r²SCAN run on Ni₃GeS₄ (space group C2, no. 5) finished: volume = 17.1 Å³/atom
MPB, on r2SCAN with the gap of HSE06 run on LiCa₂Nb₃O₁₀ (space group P2₁/c, no. 14) finished: min. wavelength for anomalous dispersion (negative β_2) in a waveguide = 625 nm
HSE run on NaFe₂Mo₂O₈(OH)·H₂O (space group Cm, no. 8) finished: calculated E_g^dir = 2.21 eV
r2SCAN+rVV10 run on chalcopyrite cadmium silicon arsenide finished: density = 5.10 g/cc, E_compound − E_competing phases = -48 meV per atom, cohesive energy of the solid = 3.25 eV/atom; vs measured: density 5.12 g/cm³ (chalcopyrite, 298 K, X-ray)
r²SCAN run on Fe₃Al₁₃(02-21) surface (space group R3c, no. 161), no spin finished: surface energy γ = 1.52 J m-2
r2SCAN with the gap of HSE06, with independent particles run on MgB₂C₂ (space group Pnnm, no. 58) finished: film k at 248 nm = 1.45, n_film(248 nm) = 2.24
r²SCAN run on NaTa₃N₅ (space group Cmcm, no. 63) finished: density = 9.98 g/cc, E_compound − E_competing phases = 42 meV per atom, cohesive energy of the solid = 6.60 eV/atom, total DOS at the Fermi energy = 0.26 per eV per atom
r²SCAN run on double perovskite La₂MgSnO₆ finished: electronic part of the relative permittivity at the r²SCAN level = 4.23
HSE run on Gd₂H₄S (space group R-3m, no. 166) finished: phonon mean-free-path at a normalised accumulated thermal conductivity of 0.5 at 300 K (Peierls–Boltzmann equation, HSE06) = 42.4 nm, 4ph share of the total scattering rate of heat-carrying phonons at 300 K (HSE06 phonon BTE) = 4.5 %
HSE run on CdSiAsP (space group I2₁2₁2₁, no. 24) finished: lattice thermal conductivity along the a axis at 300 K from the Boltzmann transport equation with HSE06 = 9.84 W m-1 K-1, lattice thermal conductivity along the b axis at 300 K from the Boltzmann transport equation with HSE06 = 9.45 W m-1 K-1, κ_L along c at 300 K (HSE06, phonon BTE) = 9.07 W m-1 K-1, phonon mean-free-path at a normalised accumulated thermal conductivity of 0.5 at 300 K (Peierls–Boltzmann equation, HSE06) = 348.4 nm, directionally averaged lattice thermal conductivity κ_L of the isotopically pure crystal at 300 K from the HSE06 phonon BTE = 9.61 W m-1 K-1, 4ph share of the total scattering rate of heat-carrying phonons at 300 K (HSE06 phonon BTE) = 10.5 %
BSE on r2SCAN run on NdMoBO6 (space group P21/c), element: O, site: O6 finished: redshift of the first oxygen K-edge peak from the conduction band onset by the Bethe-Salpeter equation = 2.7 eV, linear dichroism at the O 1s absorption edge = 4.38 Mb
an optimally tuned hybrid (PBE-based, with a spin-orbit correction) run on zinc-blende gallium phosphide finished: calculated direct–fundamental bandgap difference (optimally tuned hybrid functional) = 0.47 eV